Computed values

Task: estimate the r²SCAN result for 193Ir Mössbauer spectroscopy of Ba2IrGa7 in P-4m2.
Answer: Mössbauer quadrupole splitting of iridium 2.27 mm/s, electric field gradient (EFG) V_zz at iridium nuclei 14.7 ×10²¹ V/m² and iridium electric field gradient (EFG) asymmetry parameter 0.00

Q: What does r²SCAN give for 193Ir Mössbauer spectroscopy of BaLaIr4Ge4 in P4/mmm?
A: The Mössbauer quadrupole splitting of iridium is 0.12 mm/s, the electric field gradient (EFG) V_zz at iridium nuclei is 0.75 ×10²¹ V/m² and the iridium electric field gradient (EFG) asymmetry parameter is 0.39.

Task: estimate the r²SCAN result for the 197Au Mössbauer spectrum of Zr4Rh3Au in Imm2.
Answer: Mössbauer quadrupole splitting of gold 2.69 mm/s, electric field gradient (EFG) V_zz at gold nuclei 25.4 ×10²¹ V/m² and gold electric field gradient (EFG) asymmetry parameter 0.02

Q: What does r²SCAN give for the 193Ir Mössbauer spectrum of Rh2IrSn4 in C2/m?
A: The Mössbauer quadrupole splitting of iridium is 1.88 mm/s, the electric field gradient (EFG) V_zz at iridium nuclei is 12.1 ×10²¹ V/m² and the iridium electric field gradient (EFG) asymmetry parameter is 0.22.

Q: What does r²SCAN give for 197Au Mössbauer spectroscopy of Cu2AuSnSe4 in I-42m?
A: The Mössbauer quadrupole splitting of gold is 0.19 mm/s, the electric field gradient (EFG) V_zz at gold nuclei is 1.82 ×10²¹ V/m² and the gold electric field gradient (EFG) asymmetry parameter is 0.00.

Task: estimate the r²SCAN result for 197Au Mössbauer spectroscopy of NiAuIn2 in P-3m1.
Answer: Mössbauer quadrupole splitting of gold -4.05 mm/s, electric field gradient (EFG) V_zz at gold nuclei -38.1 ×10²¹ V/m² and gold electric field gradient (EFG) asymmetry parameter 0.00

Q: What does r²SCAN give for 197Au Mössbauer spectroscopy of V15Au in Pmmm?
A: The Mössbauer quadrupole splitting of gold is 0.23 mm/s, the electric field gradient (EFG) V_zz at gold nuclei is 2.06 ×10²¹ V/m² and the gold electric field gradient (EFG) asymmetry parameter is 0.63.

Q: What does r²SCAN give for 197Au Mössbauer spectroscopy of Ba5AgAu in P21/m?
A: The Mössbauer quadrupole splitting of gold is -1.75 mm/s, the electric field gradient (EFG) V_zz at gold nuclei is -16.4 ×10²¹ V/m² and the gold electric field gradient (EFG) asymmetry parameter is 0.14.

Task: estimate the r²SCAN result for 193Ir Mössbauer spectroscopy of Y2NiIr3 in R-3m.
Answer: Mössbauer quadrupole splitting of iridium -3.84 mm/s, electric field gradient (EFG) V_zz at iridium nuclei -23.6 ×10²¹ V/m² and iridium electric field gradient (EFG) asymmetry parameter 0.59

Task: estimate the r²SCAN result for the 193Ir Mössbauer spectrum of CoNiRhIr in R3m.
Answer: Mössbauer quadrupole splitting of iridium 1.24 mm/s, electric field gradient (EFG) V_zz at iridium nuclei 8.05 ×10²¹ V/m² and iridium electric field gradient (EFG) asymmetry parameter 0.00

Task: estimate the r²SCAN+rVV10 result for 197Au Mössbauer spectroscopy of Ba2AuSe in Cmcm.
Answer: Mössbauer quadrupole splitting of gold 1.42 mm/s, electric field gradient (EFG) V_zz at gold nuclei 13.4 ×10²¹ V/m² and gold electric field gradient (EFG) asymmetry parameter 0.07

Q: What does r²SCAN give for 197Au Mössbauer spectroscopy of Pd12AuSn3 in P4/mmm?
A: The Mössbauer quadrupole splitting of gold is 0.24 mm/s, the electric field gradient (EFG) V_zz at gold nuclei is 2.24 ×10²¹ V/m² and the gold electric field gradient (EFG) asymmetry parameter is 0.00.

Q: What does r²SCAN give for 193Ir Mössbauer spectroscopy of La2Mg4RhIr in Amm2?
A: The Mössbauer quadrupole splitting of iridium is 4.70 mm/s, the electric field gradient (EFG) V_zz at iridium nuclei is 27.4 ×10²¹ V/m² and the iridium electric field gradient (EFG) asymmetry parameter is 0.85.

Task: estimate the r²SCAN result for 197Au Mössbauer spectroscopy of Cs2CuAuF8 in Immm.
Answer: Mössbauer quadrupole splitting of gold -1.45 mm/s, electric field gradient (EFG) V_zz at gold nuclei -13.4 ×10²¹ V/m² and gold electric field gradient (EFG) asymmetry parameter 0.30

Q: What does r²SCAN give for the 197Au Mössbauer spectrum of Ti2NbAuC in P4/mmm?
A: The Mössbauer quadrupole splitting of gold is 0.66 mm/s, the electric field gradient (EFG) V_zz at gold nuclei is 6.21 ×10²¹ V/m² and the gold electric field gradient (EFG) asymmetry parameter is 0.00.

Task: estimate the r²SCAN result for 193Ir Mössbauer spectroscopy of KNiIrF6 in Imma.
Answer: Mössbauer quadrupole splitting of iridium 1.47 mm/s, electric field gradient (EFG) V_zz at iridium nuclei 9.37 ×10²¹ V/m² and iridium electric field gradient (EFG) asymmetry parameter 0.29

Task: estimate the r²SCAN result for 193Ir Mössbauer spectroscopy of MoRh2Ir in Ama2.
Answer: Mössbauer quadrupole splitting of iridium -0.86 mm/s, electric field gradient (EFG) V_zz at iridium nuclei -5.49 ×10²¹ V/m² and iridium electric field gradient (EFG) asymmetry parameter 0.31

Task: estimate the r²SCAN result for 193Ir Mössbauer spectroscopy of SrIrTeO6 in P-31c.
Answer: Mössbauer quadrupole splitting of iridium -4.85 mm/s, electric field gradient (EFG) V_zz at iridium nuclei -31.0 ×10²¹ V/m² and iridium electric field gradient (EFG) asymmetry parameter 0.31

Task: estimate the r²SCAN result for the 193Ir Mössbauer spectrum of LaIrCu4 in Cmmm.
Answer: Mössbauer quadrupole splitting of iridium -4.99 mm/s, electric field gradient (EFG) V_zz at iridium nuclei -29.0 ×10²¹ V/m² and iridium electric field gradient (EFG) asymmetry parameter 0.85

Q: What does r²SCAN give for the 197Au Mössbauer spectrum of AuSn2 in R-3m?
A: The Mössbauer quadrupole splitting of gold is -0.91 mm/s, the electric field gradient (EFG) V_zz at gold nuclei is -8.63 ×10²¹ V/m² and the gold electric field gradient (EFG) asymmetry parameter is 0.00.

Q: What does r²SCAN give for 193Ir Mössbauer spectroscopy of TiCoRhIr in Pmmm?
A: The Mössbauer quadrupole splitting of iridium is 1.67 mm/s, the electric field gradient (EFG) V_zz at iridium nuclei is 9.92 ×10²¹ V/m² and the iridium electric field gradient (EFG) asymmetry parameter is 0.76.

Task: estimate the r²SCAN result for 197Au Mössbauer spectroscopy of Ba5NiAu in C2/c.
Answer: Mössbauer quadrupole splitting of gold -3.30 mm/s, electric field gradient (EFG) V_zz at gold nuclei -31.0 ×10²¹ V/m² and gold electric field gradient (EFG) asymmetry parameter 0.17

Task: estimate the r²SCAN result for 193Ir Mössbauer spectroscopy of Sc4CoIr2Zn in R-3m.
Answer: Mössbauer quadrupole splitting of iridium -0.26 mm/s, electric field gradient (EFG) V_zz at iridium nuclei -1.68 ×10²¹ V/m² and iridium electric field gradient (EFG) asymmetry parameter 0.00

Task: estimate the r²SCAN result for 193Ir Mössbauer spectroscopy of LaIrSi in P21/c.
Answer: Mössbauer quadrupole splitting of iridium 7.65 mm/s, electric field gradient (EFG) V_zz at iridium nuclei 48.8 ×10²¹ V/m² and iridium electric field gradient (EFG) asymmetry parameter 0.31

Task: estimate the r²SCAN+rVV10 result for 197Au Mössbauer spectroscopy of La4AuBr5 in C2/m.
Answer: Mössbauer quadrupole splitting of gold -4.18 mm/s, electric field gradient (EFG) V_zz at gold nuclei -36.1 ×10²¹ V/m² and gold electric field gradient (EFG) asymmetry parameter 0.76

Task: estimate the r²SCAN result for 197Au Mössbauer spectroscopy of Ca4AuSn8 in Pmm2.
Answer: Mössbauer quadrupole splitting of gold -0.36 mm/s, electric field gradient (EFG) V_zz at gold nuclei -3.34 ×10²¹ V/m² and gold electric field gradient (EFG) asymmetry parameter 0.26

Task: estimate the r²SCAN result for 193Ir Mössbauer spectroscopy of IrPTe in P213.
Answer: Mössbauer quadrupole splitting of iridium -0.93 mm/s, electric field gradient (EFG) V_zz at iridium nuclei -6.05 ×10²¹ V/m² and iridium electric field gradient (EFG) asymmetry parameter 0.00

Task: estimate the r²SCAN result for the 197Au Mössbauer spectrum of SrLaAuSi3 in Fmmm.
Answer: Mössbauer quadrupole splitting of gold 2.12 mm/s, electric field gradient (EFG) V_zz at gold nuclei 20.0 ×10²¹ V/m² and gold electric field gradient (EFG) asymmetry parameter 0.13

Q: What does r²SCAN give for 193Ir Mössbauer spectroscopy of Ba6IrF in R-3?
A: The Mössbauer quadrupole splitting of iridium is -0.04 mm/s, the electric field gradient (EFG) V_zz at iridium nuclei is -0.23 ×10²¹ V/m² and the iridium electric field gradient (EFG) asymmetry parameter is 0.00.

Q: What does r²SCAN give for 193Ir Mössbauer spectroscopy of CrMnIr2 in P4/mmm?
A: The Mössbauer quadrupole splitting of iridium is 1.32 mm/s, the electric field gradient (EFG) V_zz at iridium nuclei is 8.47 ×10²¹ V/m² and the iridium electric field gradient (EFG) asymmetry parameter is 0.24.

Q: What does r²SCAN give for 197Au Mössbauer spectroscopy of Ca3Ag2Au2 in Cmmm?
A: The Mössbauer quadrupole splitting of gold is 3.00 mm/s, the electric field gradient (EFG) V_zz at gold nuclei is 25.9 ×10²¹ V/m² and the gold electric field gradient (EFG) asymmetry parameter is 0.77.

Q: What does r²SCAN give for 193Ir Mössbauer spectroscopy of LaZrTaIr2 in I-4m2?
A: The Mössbauer quadrupole splitting of iridium is -3.72 mm/s, the electric field gradient (EFG) V_zz at iridium nuclei is -23.3 ×10²¹ V/m² and the iridium electric field gradient (EFG) asymmetry parameter is 0.46.